CuZr8N8S5 [P2/m], (001) surface
functional: DFT (r2SCAN)
WF: 5.93 eV